{"compound": "Hf₃ZrO₈", "space_group": "I4̄2m, tetragonal", "method": "r²SCAN", "calculated band gap [eV]": 4.98}
{"compound": "Y3Sc2InN6", "space_group": "Cm", "method": "PBE", "calculated band gap [eV]": 0.50}
{"compound": "Si₂CSn", "space_group": "Pmn2₁, orthorhombic", "method": "HSE06", "calculated band gap [eV]": 0.89}
{"compound": "AgPS₃", "space_group": "C2/m, monoclinic", "method": "PBEsol", "calculated band gap [eV]": 1.18}
{"compound": "GeSiO₄", "space_group": "P4̄2₁m, tetragonal", "method": "HSEsol", "calculated band gap [eV]": 4.96}
{"compound": "silica", "space_group": "C222₁, orthorhombic", "method": "HSE06@PBE", "calculated band gap [eV]": 7.52, "lab value": "SiO2 (quartz, P3121): band gap = 9.0 eV (approximate)"}
{"compound": "silver antimony telluride", "space_group": "R3̄m, rhombohedral", "method": "revPBE+D3(BJ)", "calculated band gap [eV]": 0.00, "lab value": "AgSbTe2 (Fm-3m): band gap = 0.01 eV (very narrow gap, indirect)"}
{"compound": "BiSbSTe2", "space_group": "R3m", "system": "sheet, 1 layer", "method": "HSE03", "calculated band gap [eV]": 1.58}
{"compound": "NiP2SnSe6", "space_group": "C2", "system": "sheet, 1 layer", "method": "rev-vdW-DF2", "calculated band gap [eV]": 0.00}
{"compound": "sodium zinc antimonide", "system": "(100) film, thickness of about 11 Å, with substitution of the outermost Na by Li", "method": "WC", "remark": "doubtful: the gap is so narrow that the bands may be crossed or inverted", "calculated band gap [eV]": 0.07}
{"compound": "rubidium trisulfide", "space_group": "Cmc2₁, orthorhombic", "system": "(100)-oriented surface, slab thickness = 3.7 Å", "method": "HSE06@PBE", "calculated band gap [eV]": 2.65}
{"compound": "tin dioxide", "space_group": "P3₁21, trigonal", "system": "(101̄0)-oriented surface, slab thickness = 7.6 Å", "method": "HSE06@PBE", "calculated band gap [eV]": 2.84, "lab value": "SnO2 (P42/mnm): band gap = 3.6 eV (n-type)"}
{"compound": "ZrSn₂Se₆", "space_group": "C2/m, monoclinic", "system": "sheet, 2L", "method": "LDA", "remark": "doubtful: the gap is so narrow that the bands may be crossed or inverted", "calculated band gap [eV]": 0.13}
{"compound": "wurtzite ZnSe", "space_group": "P63mc", "system": "(11-20) surface, 4.0 Å film", "method": "HSE06@PBE", "calculated band gap [eV]": 3.65, "lab value": "bulk ZnSe (wurtzite, P63mc): band gap = 2.8 eV (300 K, direct)"}
{"compound": "Ni₂AuAg", "space_group": "C2/m, monoclinic", "method": "r²SCAN", "calculated band gap [eV]": 0.00}
{"compound": "BiSbSeTe₂", "space_group": "P2/m, monoclinic", "system": "sheet, 2L", "method": "LDA (VWN)", "calculated band gap [eV]": 0.37}